Calculations on ordered Mg$_{0.2}$Cd$_{0.8}$Se (space group No. 119) with r2SCAN meta-GGA (remark: without LO-TO splitting) yield a highest optical phonon frequency at Γ of 300 cm-1.

Calculations on Hf$_{3}$Ni (space group No. 123) with r2SCAN meta-GGA yield an E$_{form}$ of -0.18 eV/atom.

With PET-OMat-S+D3(BJ) (machine-learned potential), we obtain for Cs$_{2}$MoOF$_{5}$ (space group No. 107) (-1.2% biaxial strain in the (001) plane) a lowest optical-branch frequency at the BZ center (negative for an imaginary mode) of 51.73 cm-1.

Calculations on LaSeO$_{3}$Cl (space group No. 11) with DFT-LDA yield a θ$_{D}$ from the mean sound velocity of 211.8 K.

With MACE-MPA-0 (machine-learned potential), we obtain for SrFeIrP$_{2}$ (space group No. 119) (remark: without LO-TO splitting) a highest optical phonon frequency at Γ of 332 cm-1.

With CAM-B3LYP, we obtain for AlBAs$_{2}$ (space group No. 160) (-3% uniaxial strain along [1-100]) (remark: doubtful: the step to a band edge, which was taken from another method's bands, may not hold here) a computed bandgap energy of 3.76 eV.

With PET-MAD-S 1.6 (machine-learned potential), we obtain for Ga$_{7}$Sb$_{5}$As$_{2}$ (space group No. 160) a K$_{0}$ of 53 GPa.

Calculations on BeCu$_{2}$SnTe$_{4}$ (space group No. 121) with r2SCAN meta-GGA yield an electronic DOS in a window of about ±0.4 eV centered on the Fermi energy of 0.155 states/eV per atom.

With GW (G0W0@LDA), we obtain for CsH$_{2}$I (space group No. 59) a computed minimum direct band gap of 6.612 eV.

Calculations on ordered K$_{2}$Si$_{0.5}$Ge$_{0.5}$As$_{2}$ (space group No. 23) with DFT (PBEsol) yield a volume per atom of 29.6 Å³/atom.

Calculations on LaRhGa$_{5}$ (space group No. 123) with DFT (PBEsol) yield a C$_{33}$ of 162.1 GPa, a C$_{44}$ of 53.50 GPa, a ν$_{VRH}$ of 0.256, a longitudinal acoustic velocity (polycrystalline average) of 4.643 km s⁻¹, a polycrystalline shear wave velocity of 2.658 km s⁻¹ and a θ$_{D}$ from the mean sound velocity of 329.8 K.

Calculations on NaGaGe (space group No. 194) with HSE06 hybrid DFT yield a volume per atom of 23.9 Å³/atom.

Calculations on Ta4SiC2As (space group P-6m2) with r2SCAN meta-GGA yield a volume per atom of 14.0 Å³/atom.

Calculations on TiFe$_{2}$Co$_{2}$Au (space group No. 44) with EAM (force field) yield a lowest optical-branch frequency at the BZ center (negative for an imaginary mode) of 66.76 cm-1.

With r2SCAN meta-GGA, we obtain for Ca5As7P (space group Cm) (remark: doubtful) an average electron effective mass of 0.44 m0.

Calculations on trigonal CMoN₅Nb₅ (space group P3m1, No. 156) with r2SCAN meta-GGA yield an a of 2.957 angstrom, a lattice constant c of 17.16 angstrom, a mass per unit volume of 8.210 g cm⁻³ and a mean nearest-neighbor separation of 2.204 angstrom.